Simulation summary

At the r²SCAN+rVV10 level, magnesium tin phosphide (MgSnP₂) in #122 shows a κ_lat along the a axis at room temperature from the phonon Boltzmann equation in r2SCAN of 17.87 W m-1 K-1, a κL along b at room temperature (r2SCAN, phonon BTE) of 17.87 W m-1 K-1, a lattice thermal conductivity along the c axis at room temperature (BTE, r2SCAN) of 20.31 W m-1 K-1, a κ-weighted median phonon MFP (r2SCAN, BTE, 300 K) of 239.0 nm, a κL (avg., isotopically pure, 300 K, r2SCAN-BTE) of 19.71 W m-1 K-1 and a four-phonon (4ph) share of scattering among the phonons responsible for heat transport at room temperature from the Peierls–Boltzmann equation in r2SCAN of 8.2 %. At the Boltzmann equation in r²SCAN+rVV10, with O's mass set to 79 level, Cd₅OS₄ in #119 (temperature: 300, mass of: O, mass: 79.0) shows a κl,avg (300 K, BTE, r2SCAN, mass of one element modified) of 4.22 W m-1 K-1, a largest principal value of the r2SCAN BTE lattice thermal conductivity tensor at room temperature with the mass of one element artificially altered of 4.80 W m-1 K-1, a lowest directional κL at room temperature (r2SCAN, phonon BTE, mass of one element altered) of 3.06 W m-1 K-1, a κ_lat anisotropy ratio (max/min) at room temperature from the r2SCAN phonon BTE with mass substitution on a single element of 1.57, a direction-averaged κL at room temperature without isotope scattering (r2SCAN phonon BTE, modified atomic mass for one element) of 4.30 W m-1 K-1 and a mean fractional linewidth ⟨Γ/ω⟩ at room temperature from the phonon BTE (r2SCAN, one element assigned a different mass) of 1.70 %. According to r²SCAN+rVV10, the (20-3) surface of Cu2TeS2 in C2/m (remark: perhaps lowered by a distortion) has a γ_surf of 0.1 J/m2. At the isotropic Eliashberg theory in r²SCAN level, tungsten nickel boride (WNiB₂) in #62 shows a r2SCAN-based critical temperature within the isotropic Migdal–Eliashberg formalism of 0.0 K. According to r²SCAN+rVV10, from the optical spectrum, Ba2InO in Cmcm has a plasma frequency of the Drude term of 2.54 eV. According to r2SCAN meta-GGA, LiPd6Al in P4/mmm has a heat of formation of -0.4 eV/atom. According to Boltzmann equation in r²SCAN, Ca2Hf3O8 in C2/m has an off-diagonal share of the lattice thermal conductivity at room temperature from r2SCAN Boltzmann transport of 4.09 %, a max/min LTC anisotropy at room temperature (DFT-r2SCAN + BTE) of 1.73, a smallest principal value of the lattice thermal conductivity tensor at room temperature calculated with the r²SCAN functional of 5.20 W m-1 K-1, an average phonon linewidth-to-frequency ratio at room temperature from the Boltzmann transport equation with r2SCAN of 1.82 % and an average κL at room temperature (BTE, r2SCAN) of 7.14 W m-1 K-1. According to r²SCAN+rVV10, magnesium gallium telluride (Mg₂Ga₂Te₅) in #164 has a shear modulus of elasticity of 18 GPa and a Young's modulus of elasticity of 46 GPa. At the HSE06+D3 level, NbI₂Cl₂ in #71 shows a heat of formation of -1.0 eV/atom. At the r2SCAN meta-GGA level, barium aluminum arsenide (Ba₃AlAs₃) in #64 shows a heat of formation of -1.3 eV/atom. At the a fit to the RPA's screening (on r²SCAN's bands) level, Al₂SeS₂ in #109 shows a range-separation parameter of the model dielectric function of 1.20 Å⁻¹. At the G0W0 with spin-orbit coupling level, LuO(OH) in #11 shows a theoretical Eg of 6.2 eV.